First-principles data

MgGeAs2 (I-42d)
functional: DFT-LDA
volume: 24.5 Å³/atom

ordered Zr0.5Ti0.5O2 (I41/a)
functional: DFT (PBEsol)
volume: 10.6 Å³/atom